Simulation summary

Q: What does PBE+D3(BJ) give for ZrHf$_{2}$Se$_{6}$ in P$\bar{3}$1m (under 1.5 GPa) (remark: without LO-TO splitting)?
A: The ω$_{max}$(Γ) is 238 1/cm.